## Pd2MnO6 (P-31m, #162)
TASK results
max. atomic spin moment ms: 3.168 Bohr magnetons

## AlIn2N3(11-20) surface (P-3m1, #164), 6.3 Å film
HISS results
ionisation energy: 5.22 eV

## ScTe3, neutral tellurium vacancy (6-fold site) in a sheet, 32-atom cell, Sc-rich
MACE-MPA-0 (machine-learned potential) results
formation energy: -0.79 eV

## Cd3Zn4Se7 (R3), Cu substituting for Cd, 1 in 6
r2SCAN+D4 results
remark: doubtful: it includes the strain energy of another functional's geometry
substitution energy: 1.70 eV

## ZnLaPO(100) surface (P4/nmm, #129), 12.0 Å film
HSE06 hybrid DFT results
theoretical bandgap: 1.92 eV
experiment: bulk ZnLaPO (P4/nmm): band gap 1.5 eV (approximate)

## MgCaSrAsSb (Cmc2_1, #36)
PET-MAD-S 1.6 (machine-learned potential) results
lowest ω_opt(Γ) (< 0 if imaginary): 61.44 cm^-1

## Ga6PtNi3La (Amm2, #38)
SevenNet-0 (machine-learned potential) results
vt (polycrystal): 1.673 km s⁻¹
ΘD (elastic): 223.8 K

## MoRuGe (P-6m2), (11-20) surface, 10.5 Å film
optPBE-vdW results
theoretical bandgap: 0.00 eV

## ZnSn4MgO6 (Cm, #8)
HISS results
effective mass of electrons: 0.55 m0

## GaIn7Se5S3 (Pm, #6), two-dimensional crystal, 2 layers
HISS results
theoretical bandgap: 2.29 eV

## Ni2NbTaSi4 (P4mm, #99)
HSE03 results
magnetization M: 0.16 μB per atom

## Fe2ZrBa3O9 (P-3m1, #164), sulfur-for-oxygen substitution (next to 2 Fe), 3.7% S
r2SCAN meta-GGA results
total spin moment per cell: 24 Bohr magnetons

## CdSrH4F8 (F222, #22)
DFT-LDA results
remark: doubtful: it includes the strain energy of another functional's geometry
enthalpy of mixing ΔH_mix from the Fddd end members SrH2F4 and CdH2F4: 2.453 meV/atom

## ZnBe3SeTe3 (Pmm2, #25)
SCAN+rVV10 results
V/N: 22.2 Å³ per atom

## Hg2Cd2SSe3 (P3m1, #156), neutral selenium vacancy (site 2 of 3), 32-atom cell
r2SCAN meta-GGA results
average outward displacement of the defect's nearest neighbors: -0.399 angstrom
largest displacement of a host atom: 1.034 angstrom

## MoGeSi (P4/mmm), (110) surface, 9.2 Å film
HSE06 hybrid DFT results
theoretical bandgap: 0.00 eV